Calculated properties

With DFT-PBEsol, we obtain for PbThCs$_2$SeS$_3$ (Pm, No. 6) a volume of 32 Å³ per atom.
Calculations on ZnPdMgSr (R3m, No. 160) with DFT (r2SCAN) yield a volume of 25 Å³ per atom.
With DFT-PBEsol, we obtain for Cu$_3$Ni (Pmmm, No. 47) a volume of 11 Å³ per atom.
Calculations on Bi$_2$NbTa (Pmm2, No. 25) with HISS yield a volume of 22 Å³ per atom.